Q: What does GGA-PBEsol give for the neutral point defect v_Ni (site 2 of 3) in PtNi₅Al₆ (space group Cmmm) (36-atom supercell, referenced to the pure elements)?
A: The defect formation enthalpy ΔHf is 1.15 eV.